Simulation summary

## diffusion of the interstitial N along the coincidence interface of Si-terminated NiSi2(111) with Ta-terminated WC-type TaN(0001), lattices matched 7:12 by surface cells, in-plane rotation 10.9°, TaN lattice strained to fit by -1% and -1%
RPBE results
remark: the same calculation in r2SCAN missed its lab check; an idealized interface
segregation energy from the same defect in bulk NiSi2 (negative if bound): -2.14 eV

## diffusion of the pair of substitutional S and a vacancy on Si sites along the Σ3 (111)[1-10] symmetric tilt grain boundary in fluorite NiSi2
GGA-PBEsol results
remark: not checked against measurements
segregation energy from the same defect in bulk NiSi2 (negative if bound): -0.12 eV